Compound & Symmetry & Case & Theory & Average nearest-neighbor distance [Å] & Extent of the slab's atomic coordinates along the surface normal [Å] & Closest atom–atom distance [Å] \\
\hline
Zr2AlN & R-3m & (11-20) surface, 9.6 Å film & r²SCAN & 2.372 & 8.038 & 2.115 \\